Calculated properties

[HSE06+D3(BJ)] ordered HfSe₁.₂₅S₀.₇₅ (space group Pm, monoclinic): formation energy = -1.65 eV per atom
[HSE] LiCdHgGaTe₄ (space group I4̄, tetragonal): formation energy = -0.59 eV per atom
[PET-OMat-S (machine-learned potential)] Hf₂Cr₃Ir (space group P6₃/mmc, hexagonal): formation energy = -0.40 eV per atom
[PET-MAD-S 1.6 (machine-learned potential)] Sc4InBiN2 (space group P-6m2): formation energy = -1.34 eV per atom
[GGA-PBEsol] Mg₄La₂NdAg₄ (space group Immm, orthorhombic): formation energy = -0.22 eV per atom
[r²SCAN] ordered ZnSnP₁.₅As₀.₅ (space group C2, monoclinic): formation energy = -0.27 eV per atom
[DFT-LDA] Mn₅B₂Ga (space group I4/mcm, tetragonal) (remark: doubtful: it includes the strain energy of another functional's geometry): formation energy = -0.15 eV per atom
[HSE] LaAuCu₂ (space group R3m, rhombohedral) (remark: doubtful: it includes the strain energy of another functional's geometry): formation energy = -0.36 eV per atom